First-principles data

Q: What does DFT-r2SCAN give for a (312) slab of Co$_{2}$B (#140)?
A: The work function Φ is 4.76 eV.

Q: What does DFT-r2SCAN give for the (210) surface of WMo3 (Fm-3m)?
A: The work function Φ is 4.14 eV.

Task: estimate the r²SCAN+rVV10 result for a (102) slab of LaNiAs$_{2}$ (#129) (no spin).
Answer: work function Φ 3.77 eV

Task: estimate the DFT-r2SCAN result for a (311) slab of Sc$_{2}$RuAu (#225).
Answer: work function Φ 3.44 eV

Task: estimate the DFT-r2SCAN result for the (10-10) surface of Zr5Sn4 (P63/mcm).
Answer: work function Φ 4.38 eV

Q: What does r²SCAN+rVV10 give for a (061) slab of Th$_{2}$Cu$_{2}$Sn (#65)?
A: The work function Φ is 3.55 eV.

Q: What does DFT-r2SCAN give for a (10-12) slab of Ti$_{10}$Sn$_{3}$Sb$_{3}$ (#189)?
A: The work function Φ is 4.12 eV.

Q: What does DFT-r2SCAN give for a (11-23) slab of ZrNb$_{7}$ (#166)?
A: The work function Φ is 3.91 eV.

Task: estimate the DFT-r2SCAN result for a (110) slab of Ti$_{4}$Cr$_{2}$Ge$_{5}$ (#72).
Answer: work function Φ 4.95 eV

Q: What does DFT-r2SCAN give for a (110) slab of ZrRuZn$_{4}$ (#216)?
A: The work function Φ is 4.34 eV.

Task: estimate the DFT-r2SCAN result for ErCo2B2 (001) (I4/mmm, #139) (NM calculation).
Answer: work function Φ 2.03 eV

Task: estimate the DFT-r2SCAN result for a (211) slab of LuFeB$_{4}$ (#55).
Answer: work function Φ 4.16 eV

Q: What does DFT-r2SCAN give for a (111) slab of A15 V$_{3}$Ge (#223)?
A: The work function Φ is 3.99 eV.

Q: What does DFT-r2SCAN give for a (130) slab of ThCo$_{2}$Ni$_{3}$ (#65)?
A: The work function Φ is 3.83 eV.

Q: What does DFT-r2SCAN give for the (116) surface of Ni7AlAs2 (I4/mmm) (no spin)?
A: The work function Φ is 4.86 eV.

Q: What does DFT-r2SCAN give for a (211) slab of TiV$_{5}$ (#2)?
A: The work function Φ is 4.41 eV.

Task: estimate the r²SCAN+rVV10 result for the (112) surface of EuPdHg2 (Cmcm).
Answer: work function Φ 3.58 eV

Task: estimate the DFT-r2SCAN result for a (112) slab of BaNiZn$_{2}$ (#63) (no spin).
Answer: work function Φ 2.61 eV

Q: What does DFT-r2SCAN give for a (20-21) slab of CaPt$_{3}$Al$_{2}$ (#191)?
A: The work function Φ is 4.06 eV.

Task: estimate the DFT-r2SCAN result for the (11-1) surface of HfZr2C2 (C2/c).
Answer: work function Φ 3.37 eV

Q: What does DFT-r2SCAN give for a (116) slab of Mn$_{3}$Al$_{5}$ (#139)?
A: The work function Φ is 4.44 eV.

Task: estimate the DFT-r2SCAN result for a (211) slab of ScAu$_{2}$Al (#225).
Answer: work function Φ 3.99 eV

Q: What does DFT-r2SCAN give for a (100) slab of LiIr$_{2}$Si (#225)?
A: The work function Φ is 3.77 eV.

Q: What does DFT-r2SCAN give for a (101) slab of Fe$_{5}$B$_{3}$ (#140)?
A: The work function Φ is 4.59 eV.